{"formula": "tantalum aluminum carbide Ta2AlC", "sg": "P63/mmc", "case": "vacancy-mediated migration of Si, on Al's site, paired with a vacancy of Al", "xc": "PBEsol on r2SCAN geometries", "remark": "the same calculation in r2SCAN missed its lab check", "activation energy of diffusion at a fixed vacancy concentration [eV]": 0.56}
{"formula": "intermetallic IrAl", "sg": "Pm-3m", "case": "vacancy-mediated migration of Sc, on Ir's site, paired with a vacancy of Ir", "xc": "optB86b-vdW on r2SCAN geometries", "remark": "the same calculation in r2SCAN missed its lab check; may not be converged with the cell's size; an upper bound", "activation energy of diffusion at a fixed vacancy concentration [eV]": 4.32}
{"formula": "Ti2CN", "sg": "I41/amd", "case": "vacancy-assisted diffusion of substitutional Be on Ti sites, an ordered alloy", "xc": "optB86b-vdW on r2SCAN geometries", "remark": "the same calculation in r2SCAN missed its lab check", "activation energy of diffusion at a fixed vacancy concentration [eV]": 3.46}
{"formula": "molybdenum silicide MoSi2", "sg": "I4/mmm", "case": "vacancy-mediated migration of Y, on Mo's site, paired with a vacancy of Mo", "xc": "DFT (r2SCAN)", "remark": "this method missed its lab check; may not be converged with the cell's size; an upper bound", "activation energy of diffusion at a fixed vacancy concentration [eV]": 5.07}
{"formula": "hafnium carbide HfC", "sg": "Fm-3m", "case": "vacancy-mediated migration of Co, on C's site, paired with a vacancy of C", "xc": "PBEsol on r2SCAN geometries", "remark": "the same calculation in r2SCAN missed its lab check; a lower path may be missing", "activation energy of diffusion at a fixed vacancy concentration [eV]": 1.99}
{"formula": "tantalum boride TaB2", "sg": "P6/mmm", "case": "vacancy-mediated migration of Mo, on Ta's site, paired with a vacancy of Ta", "xc": "DFT (r2SCAN)", "remark": "this method missed its lab check; the ideal crystal is unstable in this method", "activation energy of diffusion at a fixed vacancy concentration [eV]": 5.60}
{"formula": "nickel silicide Ni2Si", "sg": "Pnma", "case": "vacancy-mediated migration of Ca, on Ni's site, paired with a vacancy of Ni, axes b < a < c", "xc": "optB86b-vdW on r2SCAN geometries", "remark": "the same calculation in r2SCAN missed its lab check; an upper bound", "activation energy of diffusion at a fixed vacancy concentration [eV]": 1.18}
{"formula": "niobium boride NbB2", "sg": "P6/mmm", "case": "vacancy-mediated migration of Mg, on Nb's site, paired with a vacancy of Nb", "xc": "PBEsol on r2SCAN geometries", "remark": "the same calculation in r2SCAN missed its lab check", "activation energy of diffusion at a fixed vacancy concentration [eV]": 6.49}
{"formula": "niobium silicide NbSi2", "sg": "P6222", "case": "vacancy-mediated migration of Ta, on Nb's site, paired with a vacancy of Nb", "xc": "RPBE on r2SCAN geometries", "remark": "the same calculation in r2SCAN missed its lab check; an upper bound", "activation energy of diffusion at a fixed vacancy concentration [eV]": 4.75}
{"formula": "molybdenum carbide MoC", "sg": "P-6m2", "case": "vacancy-mediated migration of Bi, on Mo's site, paired with a vacancy of Mo", "xc": "RPBE on r2SCAN geometries", "remark": "the same calculation in r2SCAN missed its lab check", "activation energy of diffusion at a fixed vacancy concentration [eV]": 2.10}
{"formula": "intermetallic Ni2Al3", "sg": "P-3m1", "case": "vacancy-mediated migration of Hf, on Al's site, paired with a vacancy of Al", "xc": "optB86b-vdW on r2SCAN geometries", "remark": "the same calculation in r2SCAN missed its lab check; an upper bound", "activation energy of diffusion at a fixed vacancy concentration [eV]": 0.44}
{"formula": "titanium aluminum nitride Ti2AlN", "sg": "P63/mmc", "case": "vacancy-mediated migration of Pt, on Al's site, paired with a vacancy of Al", "xc": "PBEsol on r2SCAN geometries", "remark": "the same calculation in r2SCAN missed its lab check", "activation energy of diffusion at a fixed vacancy concentration [eV]": 0.82}